Simulation summary

According to r2SCAN meta-GGA, IO₂F (iodyl fluoride) (Cc) has a magnetization M of 0.00 μB per atom.
According to DFT (PBE), LiVO₃ (lithium metavanadate) (R3c) has a volume of 9.8 Å³ per atom.